DFT results

[hybrid DFT (HSE06)] Ag2InAsTe4 (I-4): theoretical electronic band gap = 1.0 eV
[hybrid DFT (HSE06)] Ag2ZnSiSe4 (I-4): theoretical electronic band gap = 2.0 eV
[hybrid DFT (HSE06)] AgAuAl2Te4 (I-42m): theoretical electronic band gap = 1.2 eV
[hybrid DFT (HSE06)] Sr2AgGaF8 (C2/m): theoretical electronic band gap = 4.7 eV